DFT results

tetragonal Cu3Ag (I4/mmm, no. 139)
functional: r2SCAN
room-temperature resistivity: 2 micro-ohm cm

Lu3GaO6 (Cmc21), at 12 GPa
functional: r2SCAN
unit cell dimension a: 8.478 Å
lattice constant b: 10.59 Å
unit-cell parameter c: 5.225 Å
calculated density: 9.782 g cm⁻³
avg. NN distance rNN: 1.976 Å
average distance from the Lu site to its 7 nearest neighbors: 2.251 Å